DFT results

rev-vdW-DF2 predicts that Ir in place of one Si atom 4.5 Å below the Mo/Si-terminated tetragonal MoSi2(110) surface (remark: this method missed its lab check on pure metals) has a substitutional energy of Ir at the Si site (μ_Ir and μ_Si from the pure solids) of 2.79 eV.
PBEsol ΔSCF on r²SCAN geometries gives Ga on As's site next to Si on As's site in zinc-blende GaAs in F-43m (charge -1, atom: As with 4 Ga at 2.42 to 2.46 Å, 4.0 Å from the defect) (remark: such values missed their lab check; one k-point can split like atoms by about 0.3 eV) an As 3d core-level shift (CLS) referenced to the ideal bulk crystal of -0.38 eV.
rev-vdW-DF2 predicts that a cluster of 4 Au atoms on Si(111) with each top Si atom bonded to one CH3 (lowest form found, unreacted with the surface) (remark: the same calculation in r2SCAN+rVV10 missed its lab check; may include a change of the surface itself; rests on an intact structure that is metastable against reacting with the surface) has an excess energy per atom relative to the bulk metal of 1.57 eV, a mean adsorption energy per atom relative to free atoms (positive = exothermic) of 1.80 eV and a fragmentation energy, N → 2 + 2 atoms, both fragments adsorbed of 1.17 eV.
r²SCAN with half a core hole gives an O atom (neighbours Zn at 1.95 Å (which has 3 O), Zn at 1.95 Å (4 O), In at 2.08 Å (5 O); 3.38 Å from the defect) at an O vacancy (charge 0; the missing O was bonded to 1 In, 1 Ga and 2 Zn; nearest metals In at 1.9 Å, Zn at 2.0 Å, Zn at 2.2 Å, Ga at 2.3 Å and Zn at 3.6 Å) in amorphous InGaZnO4 with a low mass density of 5.53 g cm⁻³ (1 eV broadening, energy scale calibrated to ZnO's measured peak) (remark: such values missed their lab check; a learned potential made the glass) an oxygen K-edge XAS onset (0.25 Mb cross-section threshold) of 530.64 eV, a centroid energy of the O K-edge absorption spectrum between 528 and 548 eV of 538.19 eV, a photon energy of the 1st of 2 absorption maxima at the oxygen K edge of 537.5 eV and a position of the 2nd of 2 oxygen K-edge absorption peaks of 545.6 eV.
RPBE predicts that arsenic at a substitutional site complexed with boron at a substitutional site in diamond-cubic Ge (at the measured lattice, charge 0, C3v symmetry) has an average B–Ge bond length (3 bonds of the defect B, 64-site supercell, single k-point) of 2.145 Å.
r2SCAN meta-GGA predicts that silicon interstitial migration in Hf in P63/mmc has a magnetic moment of Si in the lowest-energy state of 0 μ_B, a defect-induced volume change upon relaxation, lowest-energy state of 23.2 Å³ and a d_min(Si-Hf) in the lowest-energy configuration of 2.49 Å.
r²SCAN-D4/SMD//B3LYP-D4 gives the wet-etch step in which aqueous OH⁻ breaks the In-As bond of the InAs cluster model In(OH)2(H2O)-AsH2 (4 further explicit waters, etchant at 1 mol/L, hydrolysis) (remark: this method missed its lab check; includes the metal's uptake of water; the metal may hold too few waters) a free energy of the pre-reaction complex with respect to the isolated reactants at 25 °C of -46.5 kJ/mol, a Gibbs energy of TS-1 relative to the free reactants, In-As breaks, at 25 °C of 55.7 kJ/mol, an Int free energy relative to the separate reactants at 25 °C (bond broken, no new non-water group on the metal) of 43.0 kJ/mol, a free energy of the hydrogen-transfer transition state TS2 with respect to the isolated reactants at 25 °C of 51.3 kJ/mol and a free energy of the product complex with respect to the isolated reactants at 25 °C of 4.6 kJ/mol.
r²SCAN+rVV10 predicts that the etch step (*O)SiF3 + CHF3(g) → *OCHF2 + SiF4(g) (CHF3 breaking the last Si-O back bond; once the site has reacted with 2 HF) on non-crystalline SiO2 bearing 4.1 fluorine atoms per nm² (at the Si that starts bonded to F at 1.56, F at 1.57, F at 1.57 and O at 1.60 Å, whose 1.60 Å bond breaks, 1.45 nm² cell) (remark: not checked against measurements; a better way to the gas may need less; one patch of a glass that a learned potential made; one site of one small amorphous model; the surface is metastable, as it has a lower form) has a desorption energy of the gas-phase product of 0.35 eV.
r2SCAN meta-GGA gives an O atom (bonded to 3 In; 3.19 Å from the defect) at an O vacancy holding two H (charge 0; as two H on metals; the missing O was bonded to 2 In, 1 Ga and 1 Zn; nearest metals Zn at 2.1 Å, Ga at 2.1 Å, In at 2.2 Å, In at 2.3 Å and In at 3.4 Å) in In-Ga-Zn oxide (amorphous, 5:1:3 metal atomic ratio) (remark: such values missed their lab check; a learned potential made the glass) a NQCC C_Q for ¹⁷O of 5.14 MHz and an asymmetry parameter of the nuclear quadrupole interaction of 0.55.
r2SCAN meta-GGA gives interstitially incorporated Ni in amorphous Ni55W45 (relaxed from the largest voids, mean over sites) (remark: not checked against measurements; a learned potential made the glass; a lower path may be missing) a transition-state solution energy for the easiest hop, relative to bulk nickel of 1.84 eV.
rev-vdW-DF2//r²SCAN+rVV10 predicts that the reaction H2S(g) → S(surface) + H2(g) on initially bare Ir(100), after adsorbing 0.9 S per nm² (1.18 nm² cell) (remark: r2SCAN+rVV10 missed its lab check) has a mean ΔE_rxn from zero up to this coverage of -2.77 eV.
HSE06 on r²SCAN geometries gives an O atom (bonded to 4 Zn; 3.14 Å from the defect) at an O vacancy (charge 0; the missing O was bonded to 2 Ga and 2 Zn; nearest metals Ga at 1.2 Å, Ga at 1.6 Å, Zn at 2.4 Å, Zn at 2.4 Å and Zn at 3.4 Å) in non-crystalline Ga-Zn oxide of metal composition Ga:Zn = 1:1 (remark: such values missed their lab check; a learned potential made the glass) a NQCC C_Q for ¹⁷O of -1.56 MHz.
rev-vdW-DF2 predicts that SiCl3 on the Si-terminated PtSi(011) surface (axes b < a < c) with a precoverage of 5.1 Cl per nm² (1.58 nm² cell) (remark: the surface itself rearranges; the layer rearranges into a higher form than its reference, and a lower one may exist) has a sum of net atomic Bader charges over the adsorbate of -0.07 e, an adsorption-induced work function shift Δφ of 0.06 eV and a highest harmonic vibrational frequency of the adsorbate of 559 cm-1.
ωB97M-V/SMD//B3LYP-D4 gives the aqueous cleavage of the Si-Si bond of SiH(OSiH3)(SiH3)-SiH3 (a cluster model of silicon's native oxide) by water (helped by H3PO4) (3 further explicit waters, etchant at 1 mol/L, associative path) (remark: this method missed its lab check; the change with temperature is unreliable) a Gibbs energy of activation at 80 °C taken as the largest increase from the reactants or any preceding minimum of 134.6 kJ/mol, a log10 k (Eyring, per bond, k in s⁻¹, 80 °C, 1 M etchant) of -7.0, a Gibbs energy of activation at 160 °C taken as the largest increase from the reactants or any preceding minimum of 152.1 kJ/mol and a log10 k (Eyring, per bond, k in s⁻¹, 160 °C, 1 M etchant) of -5.4.
DFT (PBEsol) gives W diffusion along the Σ19 (116)[1-10] symmetric tilt grain boundary in bcc Mo (remark: the same calculation in r2SCAN missed its lab check; may depend on the cell's width) a migration energy of the substitutional tungsten–molybdenum vacancy complex along [1-10] of 1.18 eV.
RPBE on rescaled r²SCAN geometries predicts that a free-standing 1.06 nm thick (100) film of TiN in Fm-3m (5 atomic layers, with 5.6 O atoms/nm² adsorbed in an ordered layer on the top face, 300 K, current along [001]) (remark: not checked against measurements; partly reconstructed from the ideal cut) has a ballistic conductance per unit width of 11.6 G₀/nm, a ballistic electrical conductance divided by cross-section area of 0.839 ×10¹⁵ S/m², a ballistic conductance per unit area normalised by its bulk value of 0.764, a conductivity relative to bulk at the same constant relaxation time of 0.643 and a ballistic conductance normalized to the clean-film value in the same crystallographic direction of 0.723.
r²SCAN on r²SCAN+rVV10 geometries predicts that a free-standing (-111) film of 6 cation layers cut from monoclinic (P21/c) Hf0.5Zr0.5O2 (Hf and Zr in alternate planes, with 2 H2O taken up on each face, doped with 1 Ge for Hf per 44 Å² cell, dopants in the second cation layer at the face with the higher vacuum level before doping) (remark: not checked against measurements) has a Ge doping energy ΔE with uptake of GeO2 (rutile) and release of HfO2 (monoclinic) of 0.991 eV per Ge.
PBE0-D3(BJ)/SMD//B3LYP-D4 gives the aqueous reaction in which water, with the aid of HF, breaks the Si-Br bond on post-halogen-etch silicon (modeled as the cluster Si(SiH3)3-Br) (3 further explicit waters, etchant at 1 mol/L, associative path) (remark: this method missed its lab check; another of the molecules may react from a side branch more easily; rough, as its top isn't a saddle) a Gibbs energy of activation at 25 °C taken as the largest increase from the reactants or any preceding minimum of 39.3 kJ/mol and a log10 k (Eyring, per bond, k in s⁻¹, 25 °C, 1 M etchant) of 5.9.
HSE06 hybrid DFT gives polar orthorhombic Hf0.25Zr0.75O2 (space group 29) with cation-site La at 6.25% and compensating O vacancies on 1.56% of the O sublattice (stress-free, one quasi-random Zr23Hf7La2O63 cell, single domain, axis 1 the long one and 3 along the polarization as counted from fluorite) (remark: not checked against measurements) a piezoelectric modulus e33 of -1.39 C/m2, a piezoelectric modulus e31 of -1.98 C/m2, a piezoelectric modulus e32 of -1.76 C/m2, a piezoelectric modulus e15 of -0.43 C/m2 and a piezoelectric modulus e24 of 0.53 C/m2.
ωB97X-D3(BJ) predicts that W(OH)Cl5 + H2O → W(OH)2Cl4 + HCl (gas-phase protonolysis) has a length of the reacting W–Cl bond in the first reactant of 2.27 Å, a W–Cl Mayer bond order in the first reactant (reacting bond) of 1.16, a Hirshfeld stockholder charge of the first reactant's tungsten atom of 0.63 e, a reacting H-O bond distance in reactant 2 of 0.96 Å and a Mayer bond order of the reacting H-O bond in the second reactant of 1.00.
r2SCAN meta-GGA predicts that beryllium at the indium position complexed with a phosphorus monovacancy in zinc-blende InP (charge 0, atom: P with 1 Be at 2.14 Å and 3 In at 2.57 to 2.58 Å, 2.1 Å from the defect) (remark: the vacancy's electrons may be shared out unevenly) has a ground-state Bader charge of P of -1.16 e and a Δq_Bader(P) relative to the pristine bulk of -0.34 e.
r²SCAN with semicore states gives an In atom (bonded to 4 O at 2.02 to 2.09 Å) in In-Ga-Zn oxide (amorphous, 1:3:6 metal atomic ratio) (defect-free, quenched sample 7) (remark: such values missed their lab check, which had only other elements; a learned potential made the glass) a C_Q (e²qQ/h) of ¹¹⁵In of -152 MHz.
LC-ωPBE-D3(BJ)/SMD//B3LYP-D4 gives W-O bond breaking by H2O in the water-solvated WO2(OH)-OWO2OH cluster model of WO3 (3 further explicit waters, in pure water, hydrolysis) (remark: this method missed its lab check; the change with temperature is unreliable; the metal has fewer neighbors than in many solids, so may react far more easily than its film; the metal may hold too few waters; ωB97M-V's barriers on metals are below measured ones; forms with a further bridge, which can be much lower, were left out) a log10 of the Eyring rate constant per bond (s⁻¹) in pure water at 80 °C of 7.2 and a log10 of the Eyring rate constant per bond (s⁻¹) in pure water at 160 °C of 8.0.
optB88-vdW//rev-vdW-DF2 predicts that the reaction Hf(N(CH3)2)(NH2)(Cp)* → Hf(N(CH3)2)Cp(NH)* + H* on Hf/N-terminated HfN(100) (remark: this method puts whole depositions too far uphill) has a ΔE_r (each adsorbed species calculated separately) of -0.66 eV.